{"compound": "the aqueous cleavage of the Ge-Si bond of Ge(SiH3)(OH)2-SiH3 (a cluster model of SiGe) by HF with HCl", "system": "3 further explicit waters, etchant at 1 mol/L, its parts already together, an alternative to the lowest path found, direct path with no adduct", "method": "ωB97M-V/SMD//B3LYP-D4", "remark": "this method missed its lab check; ωB97M-V's barriers for Ge and SiGe are far above those from measured etch rates", "ΔG‡ at 25 °C (maximum rise in G from the reactants or any prior minimum) [kJ mol⁻¹]": 158.7}
{"compound": "Si–Si bond-breaking reaction between HF2⁻ and Si(GeH3)(SiH3)(OH)-SiH3, a cluster model for SiGe, in water", "system": "microsolvated by 3 extra waters, 1 mol/L etchant, associative route, not the most favorable path found", "method": "r2SCAN-D4/SMD//B3LYP-D4", "remark": "this method missed its lab check", "ΔG‡ at 25 °C (maximum rise in G from the reactants or any prior minimum) [kJ mol⁻¹]": 82.8}
{"compound": "aqueous cleavage of the Si-Si bond of SiH(OSiH3)2-SiH3 (a cluster model of silicon's native oxide) by water", "system": "competing associative path, not the lowest found, 3 extra explicit waters, pure water", "method": "PBE0-D3(BJ)/SMD//B3LYP-D4", "remark": "this method missed its lab check", "ΔG‡ at 25 °C (maximum rise in G from the reactants or any prior minimum) [kJ mol⁻¹]": 99.5}
{"compound": "the aqueous cleavage of the Hf-N bond of Hf(OH)3-NHHf(OH)3 (a cluster model of the oxidised surface of a nitride of Hf) by water", "system": "3 further explicit waters, in pure water, hydrolysis", "method": "ωB97M-V/C-PCM//B3LYP-D4", "remark": "this method missed its lab check; the metal has fewer neighbors than in many solids, so may react far more easily than its film; the metal may hold too few waters; ωB97M-V's barriers on metals are below measured ones; forms with a further bridge, which can be much lower, were left out", "ΔG‡ at 25 °C (maximum rise in G from the reactants or any prior minimum) [kJ mol⁻¹]": 46.0, "decadic logarithm of the Eyring–Polanyi rate per bond in s⁻¹ at 25 °C in neat water": 4.7}
{"compound": "the aqueous oxidation of the Ge-H bond of Ge(GeH3)F2-H (a cluster model of germanium) by H2O2", "system": "3 further explicit waters, etchant at 1 mol/L, multistep oxidation", "method": "ωB97M-V/SMD//B3LYP-D4", "remark": "this method missed its lab check; probably too high, as this functional overestimates saddles with a long O-O bond; ωB97M-V's barriers for Ge and SiGe are far above those from measured etch rates", "ΔG‡ at 25 °C (maximum rise in G from the reactants or any prior minimum) [kJ mol⁻¹]": 134.0, "log10 of the Eyring rate constant per bond (s⁻¹) at 25 °C and 1 M etchant": -10.7, "log_10 of the per-bond second-order Eyring rate constant (M⁻¹ s⁻¹) at 25 °C in the dilute limit": -10.7}
{"compound": "the aqueous cleavage of the Si-Cl bond of SiCl(OH)2-Cl by water", "system": "3 further explicit waters, in pure water, associative path", "method": "ωB97M-V/SMD//B3LYP-D4", "remark": "this method missed its lab check", "ΔG‡ at 25 °C (maximum rise in G from the reactants or any prior minimum) [kJ mol⁻¹]": 33.8, "decadic logarithm of the Eyring–Polanyi rate per bond in s⁻¹ at 25 °C in neat water": 6.9}
{"compound": "aqueous cleavage of the Sn-O bond of Sn(OH)3-OGa(OH)2(H2O) (a cluster model of an oxide of In, Ga, Zn or Sn, such as IGZO or ITO) by H2O2 (keeping its O-O bond)", "system": "3 added explicit waters, c(etchant) = 1 mol/L, via initial addition of the new group to the metal", "method": "ωB97M-V/C-PCM//B3LYP-D4", "remark": "this method missed its lab check; the metal has fewer neighbors than in many solids, so may react far more easily than its film; the metal may hold too few waters; ωB97M-V's barriers on metals are below measured ones; forms with a further bridge, which can be much lower, were left out", "ΔG‡ at 25 °C (maximum rise in G from the reactants or any prior minimum) [kJ mol⁻¹]": 66.4, "log10 of the Eyring rate constant per bond (s⁻¹) at 25 °C and 1 M etchant": 1.2}
{"compound": "Si–O bond cleavage in Si(OH)2F-OSiH3 (SiO2 cluster model) by HF with HCl in aqueous solution", "system": "extra explicit H2O: 3, etchant: 1 mol/L, preassociated, mechanism: associative", "method": "r2SCAN-D4/SMD//B3LYP-D4", "remark": "this method missed its lab check", "ΔG‡ at 25 °C (maximum rise in G from the reactants or any prior minimum) [kJ mol⁻¹]": 42.1, "log10(k_Eyring/s⁻¹) per bond at 25 °C with 1 mol/L pre-associated etchant": 5.4}